Calculated properties

r²SCAN ΔSCF on r²SCAN+rVV10 geometries run on AlN(0001) with 75% F coverage relative to the top-layer Al sites, surface Al atom (bonded to 3 N, and to S of the adsorbate; 1.7 Å below the adsorbate-free surface's top heavy atom) beside intact adsorbed H2S, adsorbed at an areal density of 1.00/nm² (remark: its lab check passed, but had no case like this; the slab has an unscreened polarization field; the slab's own field lowers the top's lines by roughly 0.55 eV against the substrate's; a bond of the surface opens) finished: core-level Al 2p3/2 binding-energy shift (relative to the substrate's own line) = 0.14 eV, initial-state part of the Al 2p3/2 shift (relative to the substrate's own line) = 0.08 eV
HSE06 ΔSCF on r²SCAN+rVV10 geometries run on clean amorphous Al2O3 surface, Al atom (bonded to 3 Cl, and to 2 O of the surface) of intact adsorbed AlCl3, adsorbed at an areal density of 0.90/nm² (remark: its lab check passed, but had no case like this; one small patch, and a learned potential made the glass; partly dissociated, with a bond stretched by over 18%; a bond of the surface opens) finished: core-level Al 2p3/2 binding-energy shift (relative to the substrate's own line) = 1.18 eV